Compound, Space group, Method, Remark, Highest optical phonon frequency at Γ [cm⁻¹]
OsNaRbO4, #82, optPBE-vdW, without LO-TO splitting, 847
NbPtAg4, F-43m, HSE, without LO-TO splitting, 326